DFT results

When the (11-20) surface of AuIn4Sb in R-3m (9.2 Å film) is calculated with r²SCAN+SOC, the vacuum work function is 4.17 eV.
When the (001) surface of CrB-type SrGe in Cmcm (6.2 Å film) is calculated with r²SCAN+SOC, the vacuum work function is 2.97 eV.
When the (110) surface of V2MoAu in P4/mmm (8.8 Å film) is calculated with r²SCAN, the vacuum work function is 4.67 eV.
We ran r²SCAN on a (101)-oriented surface of Cu1 Nb5 in P4/mmm (film 12.4 angstroms in thickness) and found that its vacuum work function is 3.47 eV.
When a (010)-oriented surface of I1 Pt1 Sr2 in P21/m (film 8.9 angstroms in thickness) is calculated with GGA-PBEsol, the vacuum work function is 2.51 eV.
When a (11-20)-oriented slab of Au1 Ni1 Sb1 Sn1 (thickness t ≈ 10 Å (ordered-cell indices), Ge substitution at the outermost Sn sites) is calculated with GGA-PBEsol, the vacuum work function is 4.66 eV.
We ran GGA-PBEsol on the (11-20) surface of Pt2PdNi4 in R3m (5.3 Å film) and found that its vacuum work function is 4.97 eV.
We ran r²SCAN on a (100)-oriented surface of Mg1 Ni1 Ti1 in P4/nmm (film 4.5 angstroms in thickness) and found that its vacuum work function is 3.73 eV.
We ran mBEEF on the (0001) surface of Y2Pd6B in R-3m (9.3 Å film) and found that its vacuum work function is 4.39 eV.
When a (10-10)-oriented surface of Al1 Sb2 Y6 in P-62m (film 7.1 angstroms in thickness) is calculated with HSEsol, the vacuum work function is 3.07 eV.
When a (11-20)-oriented surface of Ag1 Ba1 Pd1 Zn1 in R3m (film 9.0 angstroms in thickness) is calculated with GGA-PBEsol, the vacuum work function is 3.29 eV.
We ran r²SCAN on a (110)-oriented surface of Ge3 Y1 in Cmcm (film 7.8 angstroms in thickness) and found that its vacuum work function is 3.22 eV.
We ran rMS-RPBEl on the (001) surface of WP4 in C2/c (5.4 Å film) and found that its vacuum work function is 4.99 eV.
When the (110) surface of Co3Cu in P4/mmm (7.0 Å film) is calculated with HSE (remark: doubtful: the cells may be in different spin or electronic states, so their differences needn't come from the stated change), the vacuum work function is 4.09 eV.
When a (10-11)-oriented surface of In2 Nb1 Se6 Ta2 in R32 (film 15.2 angstroms in thickness) is calculated with GGA-PBEsol, the vacuum work function is 4.20 eV.
We ran OFR2 on a (010)-oriented surface of Ga1 Ge2 Ir1 in Cmcm (film 12.8 angstroms in thickness) and found that its vacuum work function is 4.55 eV.
We ran GGA-PBEsol on a bromine atom occupying a selenium lattice site (BrSe) (site 1 of 5) in a sheet of Nb1 S5 Se5 W4 (substituted fraction x = 1/10) and found that its vacuum work function is 5.35 eV.
We ran r²SCAN on the (100) surface of Sc4Bi2O in I4/mmm (4.3 Å film) and found that its vacuum work function is 3.63 eV.
We ran SG4 on a (100)-oriented surface of Ge2 Mg1 Sr1 Zn1 in I-4m2 (film 6.6 angstroms in thickness) and found that its vacuum work function is 3.71 eV.
We ran GGA-PBEsol on the (10-10) surface of Zr3Ti3SiAs2 in P-62m (12.0 Å film) and found that its vacuum work function is 3.67 eV.
We ran BLYP on a (100) film of SrMgAg5 (about 7 Å thick, with Au for the outermost Ag) and found that its vacuum work function is 3.69 eV.
When the (10-10) surface of La3Pd2NiSn3 in P-62m (19.7 Å film) is calculated with HSE, the vacuum work function is 2.67 eV.
When the (110) surface of V5WRu4 in P4/mmm (6.3 Å film) is calculated with HSE, the vacuum work function is 4.82 eV.
When a (100)-oriented surface of Ir1 P1 Te1 in Pmn21 (film 9.6 angstroms in thickness) is calculated with GGA-PBEsol, the vacuum work function is 4.89 eV.
We ran GGA-PBEsol on a (001)-oriented surface of Ag8 Cu1 in C2/m (film 10.7 angstroms in thickness) and found that its vacuum work function is 4.38 eV.
When a sheet of TaW2S3Se3 in Cm (2 layers) is calculated with HSE06+D3(BJ) (remark: doubtful), the vacuum work function is 5.41 eV.
We ran r²SCAN on a (100)-oriented surface of Ru1 Sc2 Zn4 in P4/nmm (film 6.7 angstroms in thickness) and found that its vacuum work function is 4.06 eV.
We ran DFT-LDA on the (100) surface of YbNi2B2C in I4/mmm (6.9 Å film) and found that its vacuum work function is 4.29 eV.
We ran HSE on a (001)-oriented slab of Pd1 Rh4 (t_film ≈ 14 Å, surface ∥ parent {110}_cubic) and found that its vacuum work function is 4.78 eV.
When a (100)-oriented surface of Fe2 Ni2 Pd1 Pt2 in C2/m (film 8.1 angstroms in thickness) is calculated with PBEsol+SOC, the vacuum work function is 4.64 eV.
We ran r²SCAN on a (101)-oriented surface of Al5 Pt4 Rh1 in P4/m (film 5.6 angstroms in thickness) and found that its vacuum work function is 4.51 eV.
We ran GGA-PBEsol on a (11-20)-oriented surface of Ge1 Pd1 Ti1 in P63mc (film 8.4 angstroms in thickness) and found that its vacuum work function is 4.47 eV.